Calculations on Ga₂RhMg₃ in Immm with HSEsol (remark: doubtful: it relaxed to a cell whose proportions differ from the given one's by over 8%) yield a minimum optical phonon frequency ω_min at the Γ point (imaginary modes negative) of 73.39 cm-1. With HSE, we obtain for MgBaPO₄F in C2/c a minimum optical phonon frequency ω_min at the Γ point (imaginary modes negative) of -28.21 cm-1. Calculations on L10 IrV in P4/mmm with optB88-vdW yield a minimum optical phonon frequency ω_min at the Γ point (imaginary modes negative) of 163.4 cm-1. Calculations on Ru₂Mn₂YLaP₄ in C222 with r²SCAN yield a minimum optical phonon frequency ω_min at the Γ point (imaginary modes negative) of 101.2 cm-1.